Calculated properties

HSE run on CuAu₃Ag₂In₄Sn₂ (#5) finished: calculated electronic band gap = 0.00 eV
BEEF-vdW run on CrS (#194), ε_biax = +2.4% in the (0001) plane finished: calculated electronic band gap = 0.00 eV
HSE run on H4MnO2Cl2 (C2/m) (remark: not the ground state) finished: calculated electronic band gap = 5.05 eV
r²SCAN run on Mg₂LaSi₂ (#123) finished: calculated electronic band gap = 0.00 eV
optB88-vdW run on CsIrS₂ (#160) finished: calculated electronic band gap = 1.33 eV
DD-RSH-CAM run on AgPbOBr (P4/nmm), at 2 GPa finished: calculated electronic band gap = 2.07 eV
vdW-DF2 run on ZrGaMg₂ (#139), using the ZrGaAl₂ cell parameters finished: calculated electronic band gap = 0.00 eV
HSE run on InAlO3 (R3c), -1% biaxial strain in the (10-10) plane finished: calculated electronic band gap = 4.15 eV
HSE run on Au9CuAg2 (Cmmm), at 16 GPa finished: calculated electronic band gap = 0.00 eV
HSE06+D3 run on ordered Bi₂Se₁.₅Te₁.₅ (#160), ε_[11-20] = +1.6%, uniaxial finished: calculated electronic band gap = 0.60 eV
LDA run on Hf3Zr3RhSb2 (P-62m) finished: calculated electronic band gap = 0.00 eV
HSE run on As2S2Se (Pnnm) finished: calculated electronic band gap = 0.50 eV; vs experiment: As2S2Se (amorphous): optical gap 1.79 eV (298 K, photon energy where absorption coefficient is about 8 cm-1, optical transmission)